Computed values

Compound  Theory  Remark  Forward activation barrier from the adsorbed reactant [eV]
elementary step RuH2(PF3)* + * → RuH2* + PF3* on Ru(0001)  optB88-vdW//rev-vdW-DF2  the same calculation in rev-vdW-DF2 missed its lab check; an earlier saddle may be higher  0.12
elementary step CH3CH2C(O)CCHCCHCH* + * → CH3CH2C(O)CCHC* + C2H2* on Mo(110)  r²SCAN+rVV10//rev-vdW-DF2  the same calculation in rev-vdW-DF2 missed its lab check; the barrier may be too low, as DFT didn't follow the whole path  0.61